1. orthorhombic Cs₂Cu₂SSe (space group Amm2, No. 38), (010) face, 8.0 Å slab: HSE12s theoretical bandgap energy 1.35 eV
2. Sr2ZnPAs (space group P21/m), (100) surface, 7.0 Å film: r2SCAN+rVV10 theoretical bandgap energy 0.70 eV
3. monoclinic Ta₂WMo₈ (space group C2/m, No. 12), (100) face, 15.5 Å slab: PBEsol theoretical bandgap energy 0.00 eV
4. tetragonal Ru₂NiAl₂ (space group I4mm, No. 107), (110) face, 6.2 Å slab: HSE12 theoretical bandgap energy 0.00 eV
5. orthorhombic Ba₃Al₂GeSi (space group Imm2, No. 44), (100) face, 10.7 Å slab: HISS theoretical bandgap energy 0.00 eV
6. monoclinic Hf₂ZrSnS₈ (space group C2/m, No. 12), 2D sheet, number of layers: 1: HSE12 theoretical bandgap energy 2.13 eV
7. rhombohedral Ag₂ZrCl₆ (space group R-3, No. 148), (0001) face, 5.8 Å slab: HSE06 theoretical bandgap energy 3.86 eV
8. tetragonal CaPtSiGe₂ (space group I4mm, No. 107), (100) face, 13.1 Å slab: HSE06 theoretical bandgap energy 0.00 eV
9. trigonal U₂SbN₂ (space group P-3m1, No. 164), (11-20) face, 3.8 Å slab: HSE06 (remark: doubtful) theoretical bandgap energy 0.55 eV
10. orthorhombic KAgF₃ (space group Pnma, No. 62): HISS theoretical bandgap energy 0.00 eV
11. rhombohedral SnGe₄S₄Te (space group R3m, No. 160), (11-20) face, 3.9 Å slab: HSE06 theoretical bandgap energy 1.69 eV
12. KRhSe2 (space group P-3m1), (10-10) surface, 16.5 Å film: TASK theoretical bandgap energy 0.95 eV
13. monoclinic Cd₄MgS₃Se₂ (space group Cm, No. 8): HSE06 theoretical bandgap energy 2.20 eV
14. orthorhombic Pb₄CdS₅ (space group Immm, No. 71): LMBJ theoretical bandgap energy 1.30 eV
15. tetragonal MoRh₂Zn (space group P4/mmm, No. 123), (110) face, 5.9 Å slab: HSEsol theoretical bandgap energy 0.00 eV
16. TiMo2W3PtAl (space group P1): PBEsol theoretical bandgap energy 0.00 eV
17. Zr₂Ge, thin (100)-oriented layer, ~10 Å thick, outermost Zr replaced by Hf: HISS theoretical bandgap energy 0.00 eV
18. monoclinic Ca₂AlGeAs (space group P2₁/m, No. 11): HSE06 theoretical bandgap energy 0.34 eV
19. orthorhombic Sr₂SiO₄ (space group Fddd, No. 70): HSE06 theoretical bandgap energy 5.67 eV
20. orthorhombic V₂TiO₅ (space group Cmcm, No. 63), (001) face, 9.7 Å slab: PBEsol theoretical bandgap energy 0.00 eV
21. Cs2SbOF5 (space group I4mm), (100) surface, 9.5 Å film: HSE06 theoretical bandgap energy 5.04 eV
22. orthorhombic Ga (space group Cmcm, No. 63), (010) face, 8.0 Å slab: HSE06 theoretical bandgap energy 0.00 eV [measured: bulk Ga (phase not stated): band gap 0 eV (a metal, no gap)]
23. monoclinic Cu₂HfSSe₂ (space group C2/m, No. 12), (001) face, 6.6 Å slab: HSE06 theoretical bandgap energy 1.41 eV
24. cubic Cu₂CdO₄ (space group Fd-3m, No. 227): HSE06 theoretical bandgap energy 0.00 eV